Simulation summary

ScIr3B (Pm-3m), 193Ir Mössbauer spectrum | r2SCAN | ΔEQ(Ir): -1.68 mm/s | principal component of the electric field gradient at the iridium site: -10.9 ×10²¹ V/m² | EFG asymmetry parameter η at the Ir site: 0.00
trigonal IrGe4(0001) on trigonal Hf2N2S(0001) | r2SCAN+rVV10 | dipole-induced potential shift at the interface: 0.36 eV
Sr3SiO (Pnma, #62), electrons | r2SCAN+SOC (remark: The undoped crystal's own electrons and holes change the coefficient by 10 μV/K or more up to 10¹⁸ per cm³ at 600 K and up to 10¹⁹ at 900 K, and the second set's often at heavier doping and lower temperature too. Those values hang on the gap, and on giving electrons and holes the same relaxation time. r2SCAN usually makes a gap too narrow. HSE06 gives these bands a gap of 0.71 eV) | S (600 K, doping 1e+21 cm⁻³): -47 uV/K
La4As2O4S5 (P1, #1) | r2SCAN+SOC | intrinsic Seebeck coefficient at 900 K with DOS scattering: 176 uV/K
ZnIrAsO6 (P-31c, #163), 193Ir Mössbauer spectrum | r2SCAN | ΔEQ(Ir): 0.88 mm/s | principal component of the electric field gradient at the iridium site: 5.69 ×10²¹ V/m² | EFG asymmetry parameter η at the Ir site: 0.00
rhombohedral BTO (R3m, #160), Co incorporated on the Ti sublattice, growth conditions giving the lowest defect formation energy | r2SCAN with HSE06 band edges | E_form at the VBM (q = 0): 1.16 eV | E_form at the VBM (q = -1): 2.56 eV | E_form at the VBM (q = -2): 4.64 eV | E_form at the VBM (q = -3): 8.12 eV
VIrP (Pnma) | r2SCAN | AFM ordering temperature (TN): 582 K | speed of the fastest magnons: 75 km/s | lowest magnon velocity: 62 km/s
CsV4S8 (C2, #5) | r2SCAN | net magnetization: 0.17 T
W2Ni5Ir2 (P-1, #2), 193Ir Mössbauer spectrum | r2SCAN | ΔEQ(Ir): -1.12 mm/s | principal component of the electric field gradient at the iridium site: -6.75 ×10²¹ V/m² | EFG asymmetry parameter η at the Ir site: 0.66
NiPd3 (I4/mmm, #139) | r2SCAN+SOC | orbital magnetic moment of nickel with spins along [110]: 0.089 Bohr magnetons
La8Rh5Au (I-4, #82), 197Au Mössbauer spectrum | r2SCAN | ΔEQ(Au): -2.80 mm/s | principal component of the electric field gradient at the gold site: -26.4 ×10²¹ V/m² | EFG asymmetry parameter η at the Au site: 0.00
ErSi (Cmcm) | r2SCANh | E_form: -0.90 eV atom⁻¹